Computed values

slab model of the orthorhombic Pbcn HfO$_2$ (100) surface (free-standing, 6 cation layers), indexed on a 4.9 × 5.7 × 5.2 Å cell, at +3% biaxial strain, bare | r²SCAN on r²SCAN+rVV10 geometries (remark: not checked against measurements) | γ$_{surf}$ (mean of both faces, relative to the equally strained crystal) 1.83 J/m² | total energy referenced to the zero-strain bulk monoclinic phase (space group P21/c) 721.2 meV per cation | ΔE$_{bulk}$ of the parent crystal at the same strain vs. the strain-free m-phase (P21/c) 122.5 meV per cation | absolute electrostatic potential energy difference between the vacuum regions on either side of the slab 0.00 eV
the reaction WO2Cl* → WOCl* + O* on W(110) | RPBE//rev-vdW-DF2 | reaction barrier measured from the adsorbed reactant 0.10 eV